First-principles data

We ran DFT-PBEsol on W2V3C5 (P-6m2, hexagonal) and found that its formation energy per atom is -0.19 eV/atom. We ran TM on MgLaRh4 (F-43m) and found that its DOS within ~0.2 eV of EF is 0.956 states/eV per atom. We ran DD-r²SCANH on InAl3Sb4 (I-42m) (-2% biaxial strain in the (100) plane) and found that its theoretical lowest direct band-gap energy E_dir is 1.721 eV. We ran PET-OMat-S (machine-learned potential) on Ba2BiNbO6 (R-3, rhombohedral) (+2% (0001) biaxial strain, out-of-plane dimension fixed) and found that its E_strain is 11.22 meV per atom and its mean in-plane stress (negative in compression) is 5.230 GPa.